Simulation summary

At the G0W0@r²SCAN, before the exciton level, α-Mg₂SiO₄ shows a one-shot GW bandgap before subtracting the exciton binding energy of 8.40 eV. According to G0W0@r²SCAN, before the exciton, BaCaSi (space group Pnma) has a one-shot GW bandgap before subtracting the exciton binding energy of 0.73 eV. According to G0W0@r²SCAN, before the exciton, bixbyite In₂O₃ has a one-shot GW bandgap before subtracting the exciton binding energy of 2.85 eV. At the G0W0@r²SCAN, before the exciton level, K2Ti3O7 (space group P21/m) shows a one-shot GW bandgap before subtracting the exciton binding energy of 5.17 eV. According to G0W0@r²SCAN, before the exciton, ordered ZnSe₀.₇₅S₀.₂₅ (space group No. 215) has a one-shot GW bandgap before subtracting the exciton binding energy of 2.89 eV. At the G0W0@r²SCAN, before the exciton level, Ti3SnO8 (space group P2) shows a one-shot GW bandgap before subtracting the exciton binding energy of 4.16 eV. At the G0W0@r²SCAN, before the exciton level, Ca₃AlTi₂Si₃O₁₄F (space group No. 2) shows a one-shot GW bandgap before subtracting the exciton binding energy of 5.62 eV. At the G0W0@r²SCAN, before the exciton level, InNbO₄ (space group No. 13) shows a one-shot GW bandgap before subtracting the exciton binding energy of 5.05 eV. According to G0W0@r²SCAN, before the exciton, K2NiF4-type Ba₂ZrO₄ has a one-shot GW bandgap before subtracting the exciton binding energy of 5.20 eV. At the G0W0@r²SCAN, before the exciton level, SrAl₂O₄ (space group No. 4) shows a one-shot GW bandgap before subtracting the exciton binding energy of 7.29 eV. At the G0W0@r²SCAN, before the exciton level, Mg₂Ge₃O₈ (space group No. 186) shows a one-shot GW bandgap before subtracting the exciton binding energy of 5.84 eV. According to G0W0@r²SCAN, before the exciton, Cd₈Be₈O₁₅Se (space group No. 5) has a one-shot GW bandgap before subtracting the exciton binding energy of 2.56 eV. At the G0W0@r²SCAN, before the exciton level, CsK₂PdF₅ (space group No. 127) shows a one-shot GW bandgap before subtracting the exciton binding energy of 6.43 eV. According to G0W0@r²SCAN, before the exciton, diopside (CaMgSi2O6) (space group C2/c) has a one-shot GW bandgap before subtracting the exciton binding energy of 8.52 eV. According to G0W0@r²SCAN, before the exciton, MgZnSnO₄ (space group No. 74) has a one-shot GW bandgap before subtracting the exciton binding energy of 4.63 eV. According to G0W0@r²SCAN, before the exciton, MgIn₂O₄ (space group No. 74) has a one-shot GW bandgap before subtracting the exciton binding energy of 3.52 eV. According to G0W0@r²SCAN, before the exciton, Mg3TeO6 (space group R3) has a one-shot GW bandgap before subtracting the exciton binding energy of 6.23 eV. According to G0W0@r²SCAN, before the exciton, La₃RhO₆ (space group No. 148) has a one-shot GW bandgap before subtracting the exciton binding energy of 3.14 eV. At the G0W0@r²SCAN, before the exciton level, Zn3MoN4 (space group Pmn21) shows a one-shot GW bandgap before subtracting the exciton binding energy of 3.33 eV. According to G0W0@r²SCAN, before the exciton, orthorhombic CaZrO₃ (space group No. 62) has a one-shot GW bandgap before subtracting the exciton binding energy of 6.27 eV. At the G0W0@r²SCAN, before the exciton level, α-Mg₂C₃ shows a one-shot GW bandgap before subtracting the exciton binding energy of 3.12 eV. According to G0W0@r²SCAN, before the exciton, MgS2O7 (space group P-1) has a one-shot GW bandgap before subtracting the exciton binding energy of 10.17 eV. According to G0W0@r²SCAN, before the exciton, ordered Sn₀.₅Ge₀.₅O₂ (space group No. 109) has a one-shot GW bandgap before subtracting the exciton binding energy of 3.53 eV. According to G0W0@r²SCAN, before the exciton, ordered SrSe₀.₅S₀.₅ (space group No. 166) has a one-shot GW bandgap before subtracting the exciton binding energy of 4.13 eV. At the G0W0@r²SCAN, before the exciton level, thortveitite-type In2Ge2O7 (space group C2/m) shows a one-shot GW bandgap before subtracting the exciton binding energy of 4.53 eV.